First-principles data

[r²SCAN+rVV10] Bi2MnHfS6 [P21/c, monoclinic]: cell volume per atom = 21.8 Å³/atom
[r2SCAN] PbSnO4 [P2/c, monoclinic]: cell volume per atom = 12.8 Å³/atom